YZn3Al2 (P6/mmm) by BEEF-vdW (remark: without LO-TO splitting) → ω_max(Γ) 326 1/cm
AuBr (C2/m), at the lattice parameters of AuI by rev-vdW-DF2 (remark: without LO-TO splitting) → ω_max(Γ) 201 1/cm